Compound; Case; Theory; Number of surviving N vacancies; Number of surviving Si vacancies; Final N_int + N_off-site + N_antisite; Number of replacement atoms (excluding antisites); Final displacement of the primary knock-on atom [Å]
Si3N4; recoiling Si atom, β-Si3N4 structure, bonded to 4 N, 182-atom cell at 0 K, kicked about 3° off [11-20], 25° from pointing at a bonded neighbour, on a line that passes 0.7 Å from the N atom 1.6 Å ahead, one trajectory after a recoil of 39.1 eV; r²SCAN molecular dynamics; 1; 0.00; 2; 1; 0.9